Formula  Symmetry  Case  measured  Method  Remark  Result
SnO2  C222_1, #20  -  SnO2 (P42/mnm): density 6.99 g/cm³  r2SCAN  -  lattice constant a 5.715 Å; lattice constant b 9.830 Å; lattice constant c 9.729 Å; density 3.663 g/cm³; mean distance to the nearest neighbour 1.928 Å; shortest distance from Sn to another atom 1.915 Å
ordered WS1.5Se0.5  Pmn2_1, #31  -  -  PBE+D3(BJ)  -  volume 18.1 Å³ per atom
Y2PTe2O  P-3m1, #164  -  -  MACE-MPA-0 (machine-learned potential)  without LO-TO splitting  top optical phonon 240 cm⁻¹
CoAgAl2  P4/mmm, #123  spins ferromagnetic  -  PBEsol  -  energy of formation -0.36 eV per atom
ordered In0.25Al0.25Ga0.5As0.5Sb0.5  Pm, #6  -  -  LDA  -  energy of formation -0.21 eV per atom
Hf2VC3  C2/m, #12  -  -  rSCAN  -  theoretical band gap 0.00 eV
ordered Zr0.5Ti0.5O2  R-3m, #166  at 6 GPa  -  PBEsol  -  volume 9.8 Å³ per atom
ZnSe  P6_3mc, #186  on the lattice of ZnS  unstrained ZnSe (wurtzite, P63mc): band gap 2.8 eV (300 K, direct)  AM05  -  theoretical smallest direct gap 1.826 eV
WGeNi  I4mm  -  -  PBE  doubtful  density of states within about 0.2 eV of the Fermi level 0.248 states/eV per atom
cubic PbHfO3  Pm-3m, #221  -  -  rVV10  -  Poisson's ratio (Hill average) 0.277; longitudinal speed of sound in a polycrystal 5.353 km/s; transverse speed of sound in a polycrystal 2.972 km/s; elastic Debye temperature 404.7 K
InCu3O2  Pmma, #51  -  -  r2SCAN  doubtful  lattice constant a 7.081 Å
bcc Fe  Im-3m, #229  started as bcc  bulk modulus 168.3 GPa (bcc)  PBE  -  bulk modulus 188 GPa
Li2NiZrS4  P2/m, #10  -  -  PET-OMat-S (machine-learned potential)  -  energy of formation -1.13 eV per atom
Fe2CoPtNi8  Amm2  -3.6% uniaxial strain along [001]  -  PBEsol  -  theoretical band gap 0.00 eV
Fe8Co7Ni  P4/mmm, #123  -0.5% biaxial strain in the (001) plane  -  PBE  -  density of states within about 0.4 eV of the Fermi level 0.810 states/eV per atom; spin polarisation near the Fermi level -60.57 %; largest spin moment on one atom 2.814 μB; energy relative to the unstrained cell 0.434 meV/atom; mean in-plane stress, positive in tension -1.039 GPa
CuAu-ordered Ga2SbAs  P-4m2  -  -  PBE+D3(BJ)  -  volume 26.1 Å³ per atom
Sr2TiMnO6  P4/mmm, #123  at 4 GPa  -  HSE06  not the ground state  net moment 0.30 μB per atom
HfZrO4  P-4m2  +0.8% biaxial strain in the (001) plane  -  PET-MAD-S 1.6 (machine-learned potential)  -  volume 11.4 Å³ per atom
AuHg  P6_3/mmc, #194  -  -  LDA  -  volume 21.3 Å³ per atom
ordered Ga0.75Al0.25N  P-43m, #215  -1% uniaxial strain along [111]  -  PBE  -  lowest optical phonon at the zone centre (negative if imaginary) 186.2 cm⁻¹; mean electronic relative permittivity 5.572; long-wavelength refractive index (mean over directions) 2.361; birefringence (extraordinary less ordinary index) -0.016
HfTi3O8  C2/m  -  -  HSEsol  -  theoretical band gap 3.36 eV
Al2O3  Pna21  -2% biaxial strain in the (001) plane  -  r²SCAN+D3(BJ)-ATM  -  mean electron mass 0.40 electron masses
VMoS2Se2  P3m1  on the lattice of NbMoS2Se2  -  PBE  -  net moment 0.13 μB per atom
CuSnO2  I4mm, #107  -  -  LDA  doubtful  largest spin moment on one atom 0.000 μB
ordered W0.25Mo0.75S1.5Se0.5  Pm, #6  -  -  GFN1-xTB (tight binding)  doubtful: it relaxed to a cell whose proportions differ from the given one's by over 8%  hole mass (harmonic mean over directions) 0.971 m_e
Co2Ni3Si10  Immm, #71  -  -  MACE-MPA-0 (machine-learned potential)  without LO-TO splitting  top optical phonon 355 cm⁻¹
rutile-type PdF2  P42/mnm  -  -  PBEsol  -  lowest optical phonon at the zone centre (negative if imaginary) -26.48 cm⁻¹
HfSnO4  Cmmm, #65  +0.8% biaxial strain in the (100) plane  -  PBE  -  hole mass (harmonic mean over directions) 1.759 m_e; energy relative to the unstrained cell 2.240 meV/atom; mean in-plane stress, positive in tension 3.821 GPa
MoSi3C4  P3m1, #156  -  -  r2SCAN  -  density of states within about 0.2 eV of the Fermi level 0.217 states/eV per atom
hcp Ag  P6_3/mmc, #194  -  -  GFN1-xTB (tight binding)  without LO-TO splitting  top optical phonon 161 cm⁻¹
MgCu2  Fd-3m, #227  -  -  rVV10  -  lowest optical phonon at the zone centre (negative if imaginary) 93.78 cm⁻¹
HgMn3Te4  P-3m1, #164  spins ferromagnetic  -  rSCAN  -  net moment 1.52 μB per atom